DFT (PBEsol) predicts that Co on Nb's site next to a vacancy of Nb in Nb (space group Im-3m) (in the lowest form on its migration path) (remark: this method missed its lab check) has a lowest principal elastic dipole moment (positive sign: defect expands the lattice) of -19.0 eV, an intermediate eigenvalue of the elastic dipole tensor (positive for lattice expansion) of -19.0 eV and a largest principal value of the elastic dipole tensor (positive for lattice expansion) of -17.0 eV.
DD-r2SCAN gives interstitial Ir in 4H-SiC (space group P63mc) (in its lowest form at each charge) (remark: not checked against measurements) a lowest principal value of the force dipole tensor at defect charge q = +1, Fermi level at the top of the valence band (positive when it dilates the crystal) of 25.6 eV, an elastic dipole tensor, middle principal component, q = +1, EF at VBM, positive if the defect expands the lattice of 32.1 eV and a highest elastic dipole principal value for the defect with charge +1, Fermi level at the top of the valence band (expansion positive) of 34.4 eV.
r2SCAN meta-GGA predicts that interstitial carbon in AlN (energetically preferred configuration in each charge state) (remark: the spin is unsure; not checked against measurements) has a lowest principal elastic dipole moment at charge 0 (positive sign: defect expands the lattice) of 14.4 eV, a median of the three elastic dipole tensor eigenvalues for the defect with charge 0 (positive when the crystal tends to expand) of 14.8 eV and a largest principal value of the elastic dipole tensor in charge state 0 (positive for lattice expansion) of 22.3 eV.
HSE06 hybrid DFT gives rhenium incorporated on the hafnium sublattice in monoclinic HfO2 (energetically preferred configuration in each charge state) (remark: the supercell may bias an open shell's anisotropy; not checked against measurements) a lowest principal elastic dipole moment at charge 0 (positive sign: defect expands the lattice) of -7.7 eV, a median of the three elastic dipole tensor eigenvalues for the defect with charge 0 (positive when the crystal tends to expand) of -0.7 eV and a largest principal value of the elastic dipole tensor in charge state 0 (positive for lattice expansion) of 4.0 eV.
HSE06 hybrid DFT gives a complex of an oxygen vacancy and aluminum incorporated on the zirconium sublattice in ordered Hf0.5Zr0.5O2 (space group Pc) (ordered phase of the alloy, minimum-energy defect configuration at each q) (remark: not checked against measurements) a lowest principal value of the force dipole tensor at defect charge q = -1, Fermi level at the top of the valence band (positive when it dilates the crystal) of -14.8 eV, an elastic dipole tensor, middle principal component, q = -1, EF at VBM, positive if the defect expands the lattice of -10.7 eV and a highest elastic dipole principal value for the defect with charge -1, Fermi level at the top of the valence band (expansion positive) of 0.3 eV.
HSE06 hybrid DFT predicts that nitrogen incorporated on the oxygen sublattice in cubic O3Y2 (space group Ia-3) (energetically preferred configuration in each charge state) (remark: not checked against measurements) has a lowest principal value of the force dipole tensor at defect charge q = -1, Fermi level at the top of the valence band (positive when it dilates the crystal) of 2.8 eV, an elastic dipole tensor, middle principal component, q = -1, EF at VBM, positive if the defect expands the lattice of 3.2 eV and a highest elastic dipole principal value for the defect with charge -1, Fermi level at the top of the valence band (expansion positive) of 5.3 eV.
r2SCAN meta-GGA predicts that rhodium incorporated on the gallium sublattice in monoclinic Ga2O3 (energetically preferred configuration in each charge state) (remark: the supercell may bias an open shell's anisotropy; not checked against measurements) has a lowest principal value of the force dipole tensor at defect charge q = +1, Fermi level at the top of the valence band (positive when it dilates the crystal) of 0.4 eV, an elastic dipole tensor, middle principal component, q = +1, EF at VBM, positive if the defect expands the lattice of 2.3 eV and a highest elastic dipole principal value for the defect with charge +1, Fermi level at the top of the valence band (expansion positive) of 3.2 eV.
DD-r2SCAN predicts that a complex of interstitial chlorine and a carbon substitutional in Si (energetically preferred configuration in each charge state) has a lowest principal value of the force dipole tensor at defect charge q = +1, Fermi level at the top of the valence band (positive when it dilates the crystal) of -10.4 eV, an elastic dipole tensor, middle principal component, q = +1, EF at VBM, positive if the defect expands the lattice of -9.2 eV and a highest elastic dipole principal value for the defect with charge +1, Fermi level at the top of the valence band (expansion positive) of 12.9 eV.
DD-r2SCAN gives a lithium substitutional in C (space group Fd-3m) (energetically preferred configuration in each charge state) (remark: the spin is unsure) a lowest principal value of the force dipole tensor at defect charge q = +1, Fermi level at the top of the valence band (positive when it dilates the crystal) of 4.9 eV, an elastic dipole tensor, middle principal component, q = +1, EF at VBM, positive if the defect expands the lattice of 22.6 eV and a highest elastic dipole principal value for the defect with charge +1, Fermi level at the top of the valence band (expansion positive) of 22.6 eV.
DD-r2SCAN predicts that As on N's site next to F on N's site in wurtzite GaN (space group P63mc) (in its lowest form at each charge) (remark: not checked against measurements) has a lowest principal elastic dipole moment at charge 0 (positive sign: defect expands the lattice) of 17.4 eV, a median of the three elastic dipole tensor eigenvalues for the defect with charge 0 (positive when the crystal tends to expand) of 31.3 eV and a largest principal value of the elastic dipole tensor in charge state 0 (positive for lattice expansion) of 37.5 eV.
HSE06 hybrid DFT predicts that carbon incorporated on the oxygen sublattice in alpha-quartz O2Si (space group P3221) (energetically preferred configuration in each charge state) (remark: the supercell may bias an open shell's anisotropy; not checked against measurements) has a lowest principal value of the force dipole tensor at defect charge q = -1, Fermi level at the top of the valence band (positive when it dilates the crystal) of -1.3 eV, an elastic dipole tensor, middle principal component, q = -1, EF at VBM, positive if the defect expands the lattice of 1.4 eV and a highest elastic dipole principal value for the defect with charge -1, Fermi level at the top of the valence band (expansion positive) of 5.5 eV.
HSE06 hybrid DFT gives interstitial H next to interstitial H in BN (space group F-43m) (in its lowest form at each charge) (remark: the pair may not be bound; not checked against measurements) a lowest principal value of the force dipole tensor at defect charge q = +2, Fermi level at the top of the valence band (positive when it dilates the crystal) of 11.4 eV, an elastic dipole tensor, middle principal component, q = +2, EF at VBM, positive if the defect expands the lattice of 21.2 eV and a highest elastic dipole principal value for the defect with charge +2, Fermi level at the top of the valence band (expansion positive) of 28.4 eV.
DD-r2SCAN predicts that interstitial rhodium in β-N4Si3 (energetically preferred configuration in each charge state) (remark: not checked against measurements) has a lowest principal value of the force dipole tensor at defect charge q = -1, Fermi level at the top of the valence band (positive when it dilates the crystal) of -0.6 eV, an elastic dipole tensor, middle principal component, q = -1, EF at VBM, positive if the defect expands the lattice of 1.9 eV and a highest elastic dipole principal value for the defect with charge -1, Fermi level at the top of the valence band (expansion positive) of 12.7 eV.
HSEsol predicts that tin incorporated on the hafnium sublattice in zircon-type HfO4Si (energetically preferred configuration in each charge state) (remark: not checked against measurements) has a lowest principal value of the force dipole tensor at defect charge q = -2, Fermi level at the top of the valence band (positive when it dilates the crystal) of 26.8 eV, an elastic dipole tensor, middle principal component, q = -2, EF at VBM, positive if the defect expands the lattice of 26.8 eV and a highest elastic dipole principal value for the defect with charge -2, Fermi level at the top of the valence band (expansion positive) of 29.1 eV.
r2SCAN meta-GGA predicts that interstitial palladium in monoclinic O2Zr (space group P21/c) (ground-state configuration along the migration path) (remark: not checked against measurements) has a lowest principal elastic dipole moment at charge 0 (positive sign: defect expands the lattice) of 7.9 eV, a median of the three elastic dipole tensor eigenvalues for the defect with charge 0 (positive when the crystal tends to expand) of 11.5 eV and a largest principal value of the elastic dipole tensor in charge state 0 (positive for lattice expansion) of 16.6 eV.
DFT (PBEsol) gives a complex of a titanium vacancy and gallium incorporated on the titanium sublattice in C54 Si2Ti (space group Fddd) (ground-state configuration along the migration path) (remark: not checked against measurements) a lowest principal elastic dipole moment (positive sign: defect expands the lattice) of -5.9 eV, an intermediate eigenvalue of the elastic dipole tensor (positive for lattice expansion) of 0.6 eV and a largest principal value of the elastic dipole tensor (positive for lattice expansion) of 4.7 eV.